Relaxed structures from a DFT study of Ni on Ga's site at the P core of the 30° Shockley partial in GaP (F-43m)

They can include metastable forms and reference structures, such as a clean host or a free molecule. Learned potentials proposed many of the starting structures, and made any amorphous part.

The defect in the dipole's cell (Ga287NiP288, net moment 3 μB), relaxed in r2SCAN:
576
Lattice="20.6184 -18.908 0.9328 19.5518 18.908 -0.8187 0 0 15.4207" pbc="T T T"
P 12.016 9.045 -0.344
Ga 27.637 9.858 -0.276
P 16.533 5.894 -0.174
Ga 25.447 6.68 -0.196
P 18.741 9.033 -0.156
P 25.422 9.041 -0.2
Ga 14.261 9.824 -0.223
P 14.287 12.19 -0.198
P 21.071 2.744 -0.067
Ga 16.596 3.537 -0.11
Ga 23.289 3.532 -0.092
P 23.227 5.893 -0.145
Ga 18.765 6.673 -0.143
Ga 20.969 9.814 -0.15
P 20.972 12.174 -0.116
Ga 16.53 12.971 -0.126
Ga 23.194 12.957 -0.143
P 23.214 15.317 -0.071
Ga 21.18 0.385 0.045
P 16.593 15.332 -0.042
Ga 18.835 16.133 -0.017
P 12.468 -0.454 0.14
Ga 14.623 0.389 0.052
Ga 25.827 -2.747 0.229
Ga 12.468 -2.828 0.278
P 28.168 -6.671 0.388
P 30.427 -3.449 0.388
Ni 10.301 -6.054 0.457
Ga 30.408 -5.835 0.48
P 10.348 -3.851 0.454
P 8.155 -6.706 0.574
Ga 5.868 -2.795 0.689
Ga 32.695 -2.7 0.826
P 5.911 -0.417 0.824
Ga 3.763 0.423 0.929
P 39.645 -0.406 1.06
Ga 37.441 0.397 1.118
P 32.869 -0.354 1.228
P 4.061 2.771 1.156
Ga 6.332 3.537 1.22
P 6.386 5.9 1.319
Ga 33.163 3.607 1.441
P 33.198 5.957 1.476
Ga 8.639 6.661 1.5
P 9.224 -0.629 1.615
P 10.984 2.691 1.625
P 30.953 2.888 1.608
Ga 28.759 6.733 1.609
P 28.743 9.079 1.63
Ga 10.895 9.86 1.559
Ga 13.212 3.527 1.733
P 13.161 5.89 1.658
P 26.56 5.903 1.723
Ga 15.4 6.677 1.739
P 15.386 9.039 1.717
Ga 24.304 9.812 1.736
P 17.723 2.746 1.841
P 24.406 2.747 1.839
Ga 19.948 3.53 1.85
Ga 26.615 3.54 1.775
P 19.885 5.888 1.792
Ga 22.11 6.671 1.783
P 22.082 9.029 1.773
Ga 17.623 9.82 1.77
P 17.639 12.182 1.804
P 24.303 12.167 1.763
Ga 19.87 12.969 1.822
P 28.887 -0.391 1.882
Ga 24.535 0.388 1.936
P 19.92 15.331 1.903
Ga 22.147 16.129 1.884
P 15.648 -0.4 2.033
P 22.322 -0.404 1.973
Ga 11.305 0.366 1.993
Ga 17.86 0.391 1.991
P 18.011 -16.142 2.121
Ga 20.234 -15.344 2.089
P 20.231 -3.544 2.107
Ga 15.772 -2.759 2.131
Ga 22.456 -2.761 2.109
P 20.296 -12.983 2.164
Ga 15.862 -12.18 2.221
Ga 22.527 -12.198 2.175
P 15.865 -9.824 2.244
P 22.549 -9.835 2.202
Ga 24.785 -9.054 2.246
Ga 18.085 -9.044 2.203
P 18.062 -6.685 2.186
P 24.777 -6.691 2.22
Ga 13.583 -5.92 2.249
Ga 20.287 -5.902 2.171
P 13.566 -3.562 2.22
P 26.973 -3.536 2.198
Ga 29.205 -2.709 2.239
Ga 30.941 0.629 2.24
P 11.352 -6.687 2.318
Ga 27.014 -5.898 2.289
Ga 9.203 -2.925 2.292
P 29.28 -9.865 2.392
Ga 11.408 -9.042 2.354
P 31.534 -6.667 2.443
Ga 6.973 -5.968 2.494
P 6.98 -3.616 2.56
Ga 7.223 0.378 2.63
Ga 33.787 -5.91 2.652
P 33.84 -3.548 2.735
Ga 36.105 -2.776 2.827
P 2.735 -0.409 2.861
Ga 0.537 0.403 2.918
P 36.339 -0.416 3.028
Ga 34.146 0.365 3.125
P 7.503 2.702 3.134
P 34.248 2.757 3.326
Ga 32.091 6.733 3.418
Ga 9.78 3.443 3.478
Ga 29.886 3.698 3.547
P 9.775 5.833 3.459
P 29.856 6.022 3.538
P 12.016 9.043 3.512
Ga 12.013 6.663 3.561
Ga 14.259 9.828 3.633
Ga 27.633 9.836 3.575
P 14.35 2.741 3.703
P 27.727 2.758 3.696
Ga 16.588 3.529 3.749
P 16.528 5.889 3.682
P 23.23 5.89 3.709
Ga 18.762 6.672 3.713
Ga 25.447 6.682 3.656
P 18.742 9.033 3.699
P 25.418 9.039 3.654
Ga 20.972 9.818 3.705
P 14.28 12.196 3.66
P 20.985 12.18 3.736
Ga 16.523 12.972 3.734
Ga 23.212 12.969 3.709
Ga 27.802 0.374 3.826
P 21.074 2.743 3.786
Ga 23.289 3.53 3.761
P 16.577 15.333 3.823
P 23.26 15.333 3.78
Ga 18.815 16.131 3.843
P 19.002 -0.402 3.91
P 25.605 -0.405 3.903
Ga 14.473 0.391 3.932
Ga 21.209 0.386 3.891
P 21.333 -16.138 4.011
Ga 23.572 -15.341 4.023
Ga 19.111 -2.76 4.025
P 12.23 -0.42 4.04
Ga 16.903 -15.347 4.065
P 16.96 -12.982 4.133
P 23.641 -12.981 4.106
Ga 19.182 -12.194 4.1
P 19.197 -9.832 4.128
Ga 21.425 -9.049 4.126
P 21.408 -6.689 4.108
Ga 16.941 -5.905 4.11
Ga 23.64 -5.909 4.132
P 16.896 -3.548 4.055
P 23.586 -3.55 4.059
Ga 12.438 -2.774 4.137
Ga 25.816 -2.756 4.092
Ga 25.884 -12.202 4.169
P 25.916 -9.834 4.187
Ga 14.752 -9.048 4.182
P 14.72 -6.695 4.166
P 28.172 -6.667 4.242
P 30.441 -3.444 4.239
P 12.536 -9.827 4.257
Ga 28.16 -9.046 4.292
Ga 10.266 -5.907 4.293
Ga 30.414 -5.833 4.333
P 10.223 -3.517 4.324
P 8.064 -6.719 4.421
Ga 5.94 -2.794 4.535
P 6.19 -0.426 4.633
Ga 32.732 -2.731 4.669
Ga 31.009 0.626 4.722
Ga 3.943 0.395 4.75
P 39.581 -0.407 4.932
Ga 37.38 0.4 5.002
P 4.091 2.758 5.001
P 33.061 -0.41 5.073
Ga 6.349 3.528 5.059
P 6.396 5.896 5.162
Ga 33.183 3.615 5.274
P 33.203 5.966 5.329
Ga 8.644 6.662 5.348
P 30.988 2.872 5.425
Ga 10.895 9.862 5.413
P 10.943 2.672 5.505
P 13.151 5.876 5.518
Ga 28.753 6.738 5.49
P 28.74 9.081 5.494
Ga 13.193 3.507 5.598
Ga 26.606 3.543 5.612
P 19.886 5.888 5.646
P 26.554 5.905 5.578
Ga 15.394 6.669 5.594
Ga 22.11 6.668 5.636
P 15.384 9.033 5.57
P 22.079 9.027 5.628
Ga 17.622 9.816 5.623
Ga 24.3 9.806 5.592
P 24.292 12.162 5.626
P 29.065 -0.34 5.727
P 17.728 2.747 5.692
P 24.398 2.746 5.695
Ga 19.952 3.53 5.703
P 17.642 12.179 5.655
Ga 19.874 12.968 5.672
P 19.927 15.331 5.747
Ga 22.154 16.135 5.724
P 15.67 -0.405 5.83
P 22.299 -0.407 5.844
Ga 17.875 0.391 5.812
Ga 24.503 0.387 5.817
Ga 20.223 -15.341 5.948
P 17.997 -16.139 5.98
P 20.29 -12.98 6.021
Ga 22.522 -12.19 6.032
P 18.056 -6.684 6.043
Ga 20.282 -5.904 6.028
P 13.574 -3.567 6.044
P 20.227 -3.545 5.967
Ga 15.777 -2.763 5.972
Ga 22.451 -2.763 5.968
Ga 11.175 0.364 6.044
Ga 15.866 -12.176 6.075
P 15.864 -9.82 6.103
P 22.549 -9.829 6.058
Ga 18.085 -9.042 6.06
Ga 24.787 -9.047 6.103
P 24.783 -6.682 6.075
Ga 13.611 -5.926 6.101
Ga 27.024 -5.885 6.143
P 26.995 -3.519 6.05
Ga 29.234 -2.677 6.087
P 29.282 -9.865 6.244
Ga 11.416 -9.076 6.193
P 11.404 -6.73 6.185
P 31.532 -6.665 6.3
Ga 6.954 -5.974 6.376
Ga 9.159 -2.891 6.374
Ga 33.783 -5.907 6.517
P 6.952 -3.627 6.455
P 33.828 -3.544 6.614
Ga 36.089 -2.764 6.694
P 2.767 -0.402 6.651
Ga 0.562 0.403 6.725
Ga 7.085 0.407 6.685
P 36.269 -0.399 6.926
Ga 34.057 0.426 7.048
P 7.463 2.736 7.012
P 9.157 -0.599 7.062
P 34.233 2.793 7.192
Ga 9.757 3.465 7.347
P 9.767 5.848 7.317
Ga 32.086 6.73 7.279
Ga 29.892 3.593 7.382
P 29.872 5.952 7.385
Ga 12.01 6.668 7.417
P 12.016 9.046 7.367
Ga 27.621 9.828 7.435
P 27.709 2.773 7.542
P 16.534 5.897 7.536
Ga 25.44 6.671 7.514
P 25.411 9.029 7.51
Ga 14.262 9.825 7.487
P 14.289 12.191 7.513
Ga 27.879 0.42 7.619
P 14.373 2.742 7.556
P 21.069 2.741 7.644
Ga 16.598 3.54 7.6
Ga 23.286 3.529 7.619
P 23.222 5.887 7.566
Ga 18.766 6.675 7.567
P 18.741 9.034 7.555
Ga 20.969 9.814 7.56
P 20.972 12.175 7.594
Ga 16.532 12.972 7.585
Ga 23.193 12.958 7.567
P 23.215 15.318 7.639
P 25.665 -0.394 7.73
P 16.594 15.333 7.668
Ga 18.836 16.133 7.694
P 18.964 -0.4 7.773
Ga 14.626 0.397 7.763
Ga 21.179 0.383 7.755
P 21.341 -16.138 7.856
Ga 16.902 -15.342 7.928
Ga 23.58 -15.344 7.865
P 16.882 -3.543 7.914
P 23.595 -3.544 7.912
Ga 19.099 -2.757 7.882
Ga 25.826 -2.747 7.94
P 12.472 -0.442 7.851
P 16.958 -12.978 7.991
P 23.644 -12.983 7.952
Ga 19.181 -12.193 7.958
Ga 25.889 -12.211 8.017
P 19.198 -9.83 7.983
P 25.917 -9.84 8.04
Ga 14.745 -9.047 8.041
Ga 21.426 -9.047 7.983
P 14.719 -6.689 8.033
P 21.41 -6.686 7.962
Ga 16.937 -5.902 7.973
Ga 23.644 -5.904 7.986
Ga 12.494 -2.809 7.989
P 12.524 -9.822 8.124
Ga 28.159 -9.05 8.146
P 28.168 -6.671 8.098
P 30.426 -3.448 8.098
Ga 10.314 -6.059 8.163
Ga 30.408 -5.835 8.191
P 10.347 -3.745 8.167
P 8.07 -6.739 8.281
Ga 5.866 -2.791 8.399
Ga 32.695 -2.7 8.536
P 5.909 -0.413 8.534
Ga 3.761 0.423 8.64
P 39.645 -0.406 8.771
Ga 37.441 0.397 8.828
P 32.869 -0.353 8.938
P 4.06 2.772 8.866
Ga 6.329 3.542 8.93
P 6.385 5.904 9.03
Ga 33.162 3.61 9.154
P 33.196 5.962 9.192
Ga 8.64 6.662 9.21
P 9.216 -0.605 9.327
P 10.986 2.697 9.336
P 30.952 2.888 9.319
Ga 28.758 6.73 9.321
P 28.742 9.076 9.343
Ga 10.895 9.86 9.269
Ga 13.214 3.531 9.443
P 13.162 5.893 9.369
P 26.559 5.901 9.433
Ga 15.402 6.678 9.449
P 15.387 9.041 9.428
Ga 24.302 9.81 9.447
P 24.405 2.746 9.55
Ga 26.615 3.539 9.486
P 19.885 5.888 9.503
Ga 22.109 6.67 9.494
P 22.081 9.029 9.484
Ga 17.624 9.821 9.48
P 17.641 12.183 9.515
P 24.299 12.168 9.477
Ga 19.873 12.969 9.534
P 28.887 -0.391 9.593
Ga 24.534 0.387 9.647
P 17.723 2.747 9.551
Ga 19.948 3.53 9.56
P 19.921 15.331 9.614
Ga 22.148 16.129 9.596
P 15.649 -0.4 9.744
P 22.322 -0.404 9.683
Ga 11.306 0.373 9.705
Ga 17.86 0.392 9.701
P 18.011 -16.141 9.831
Ga 20.234 -15.344 9.799
P 20.231 -3.544 9.817
Ga 15.775 -2.759 9.843
Ga 22.456 -2.761 9.82
P 20.295 -12.982 9.874
Ga 15.86 -12.179 9.933
Ga 22.527 -12.197 9.885
P 22.548 -9.835 9.912
Ga 18.084 -9.043 9.914
P 18.06 -6.684 9.899
P 24.776 -6.691 9.929
Ga 20.285 -5.903 9.883
P 13.571 -3.562 9.933
P 26.973 -3.536 9.908
Ga 29.205 -2.709 9.949
P 15.863 -9.823 9.957
Ga 24.785 -9.054 9.956
Ga 13.608 -5.922 9.975
Ga 27.013 -5.898 9.999
Ga 9.193 -2.894 10.021
Ga 30.941 0.629 9.951
P 29.28 -9.865 10.102
Ga 11.417 -9.072 10.085
P 11.402 -6.724 10.118
P 31.534 -6.667 10.153
Ga 6.962 -5.962 10.225
P 6.977 -3.611 10.273
Ga 7.217 0.388 10.341
Ga 33.787 -5.91 10.362
P 33.84 -3.547 10.445
Ga 36.106 -2.776 10.537
P 2.735 -0.409 10.573
Ga 0.537 0.403 10.629
P 36.339 -0.416 10.738
Ga 34.146 0.365 10.835
P 7.5 2.708 10.845
P 34.248 2.757 11.036
Ga 32.091 6.735 11.143
Ga 9.78 3.444 11.189
P 9.775 5.834 11.17
P 12.016 9.043 11.223
Ga 29.886 3.698 11.259
P 29.857 6.022 11.25
Ga 12.013 6.664 11.272
Ga 14.259 9.828 11.344
Ga 27.634 9.836 11.29
P 14.35 2.742 11.413
P 27.727 2.758 11.407
P 16.529 5.89 11.392
P 23.23 5.89 11.419
Ga 18.763 6.672 11.424
Ga 25.447 6.682 11.367
P 18.743 9.033 11.41
P 25.418 9.039 11.364
Ga 20.973 9.818 11.416
P 14.28 12.196 11.371
Ga 16.523 12.972 11.444
Ga 23.216 12.969 11.425
Ga 27.802 0.375 11.536
P 21.074 2.744 11.496
Ga 16.588 3.529 11.459
Ga 23.289 3.531 11.472
P 20.988 12.181 11.451
P 16.577 15.333 11.533
P 23.262 15.334 11.492
P 19.002 -0.402 11.621
P 25.605 -0.405 11.614
Ga 14.473 0.391 11.641
Ga 21.209 0.387 11.601
Ga 18.816 16.131 11.554
P 21.333 -16.138 11.721
Ga 23.572 -15.341 11.733
Ga 19.112 -2.76 11.736
P 12.231 -0.42 11.749
Ga 16.903 -15.347 11.776
P 16.96 -12.982 11.843
P 23.641 -12.98 11.816
Ga 19.182 -12.194 11.81
P 19.197 -9.832 11.838
Ga 21.425 -9.049 11.836
P 21.408 -6.689 11.818
Ga 16.945 -5.905 11.831
Ga 23.641 -5.909 11.842
P 16.898 -3.548 11.767
P 23.586 -3.55 11.77
Ga 12.439 -2.774 11.85
Ga 25.817 -2.756 11.803
Ga 25.884 -12.201 11.88
P 25.916 -9.834 11.898
Ga 14.753 -9.047 11.897
P 14.726 -6.694 11.892
P 30.441 -3.444 11.949
P 12.537 -9.826 11.99
Ga 28.16 -9.046 12.003
P 28.171 -6.667 11.952
Ga 30.414 -5.832 12.043
P 10.223 -3.517 12.04
P 8.065 -6.719 12.141
Ga 10.269 -5.907 12.055
Ga 5.942 -2.794 12.249
P 6.19 -0.426 12.344
Ga 32.732 -2.732 12.379
Ga 31.01 0.626 12.433
Ga 3.944 0.395 12.462
P 39.581 -0.408 12.643
Ga 37.381 0.4 12.712
P 4.091 2.758 12.711
P 33.061 -0.411 12.783
Ga 6.349 3.527 12.772
P 6.396 5.895 12.874
Ga 33.185 3.612 12.986
P 33.206 5.96 13.044
P 30.989 2.872 13.136
Ga 8.644 6.662 13.059
Ga 10.895 9.862 13.123
P 10.942 2.668 13.216
P 13.15 5.874 13.229
Ga 28.755 6.742 13.201
P 28.742 9.086 13.207
Ga 13.192 3.504 13.308
Ga 26.607 3.545 13.323
P 26.556 5.908 13.289
Ga 15.393 6.668 13.304
Ga 22.112 6.67 13.347
P 15.383 9.033 13.281
P 22.082 9.028 13.34
Ga 17.622 9.816 13.334
Ga 24.304 9.808 13.304
P 24.303 12.162 13.344
P 29.065 -0.341 13.438
P 17.728 2.747 13.403
P 24.399 2.748 13.406
Ga 19.952 3.53 13.413
P 19.887 5.888 13.357
P 17.642 12.178 13.366
Ga 19.873 12.968 13.383
Ga 22.154 16.134 13.436
P 15.67 -0.406 13.54
Ga 17.875 0.391 13.522
Ga 24.503 0.388 13.528
P 19.927 15.33 13.458
P 22.3 -0.406 13.554
P 17.998 -16.14 13.69
Ga 20.224 -15.342 13.658
P 20.291 -12.98 13.731
Ga 22.522 -12.19 13.742
Ga 20.286 -5.904 13.74
P 20.228 -3.545 13.679
Ga 15.775 -2.764 13.683
Ga 22.452 -2.762 13.679
Ga 15.867 -12.177 13.787
P 15.867 -9.821 13.816
P 22.549 -9.829 13.768
Ga 18.086 -9.043 13.771
Ga 24.787 -9.047 13.813
P 18.062 -6.684 13.758
P 24.784 -6.682 13.785
Ga 13.587 -5.927 13.822
P 13.57 -3.568 13.757
P 26.995 -3.519 13.761
Ga 29.234 -2.677 13.797
Ga 11.175 0.357 13.755
Ga 11.408 -9.038 13.923
Ga 27.024 -5.885 13.853
P 29.281 -9.865 13.955
P 11.36 -6.684 13.99
P 31.531 -6.665 14.01
Ga 6.975 -5.977 14.107
Ga 9.171 -2.919 14.101
Ga 33.782 -5.907 14.227
P 6.955 -3.63 14.169
P 33.827 -3.544 14.324
Ga 36.089 -2.764 14.404
P 2.767 -0.402 14.362
Ga 0.563 0.403 14.435
Ga 7.092 0.396 14.396
P 36.27 -0.401 14.636
P 7.466 2.729 14.722
P 9.163 -0.62 14.772
Ga 34.059 0.423 14.758
P 34.236 2.788 14.902
P 9.766 5.846 15.027
Ga 32.087 6.733 14.988
Ga 9.757 3.463 15.058
Ga 29.893 3.594 15.092
P 29.873 5.953 15.095
Ga 12.01 6.667 15.127
Ga 27.879 0.421 15.33
P 14.37 2.736 15.266
P 27.709 2.774 15.252
P 25.665 -0.393 15.44
P 18.964 -0.399 15.484
P 21.341 -16.138 15.567
Ga 16.903 -15.343 15.638
Ga 23.581 -15.344 15.576
P 16.881 -3.543 15.624
P 23.596 -3.543 15.623
Ga 19.099 -2.757 15.592
P 16.96 -12.979 15.701
P 23.644 -12.983 15.663
Ga 19.183 -12.193 15.668
Ga 25.889 -12.211 15.729
P 19.2 -9.832 15.694
Ga 21.428 -9.047 15.693
P 14.715 -6.687 15.742
P 21.414 -6.687 15.673
Ga 16.936 -5.903 15.682
Ga 23.646 -5.904 15.697
P 12.523 -9.819 15.833
P 25.917 -9.841 15.751
Ga 14.744 -9.045 15.751
Ga 28.159 -9.05 15.857
